{"formula": "AgI2Cl", "sg": "Cm", "xc": "r²SCAN+rVV10", "density [g/cm³]": 5.19, "cohesive energy [eV/atom]": 2.09}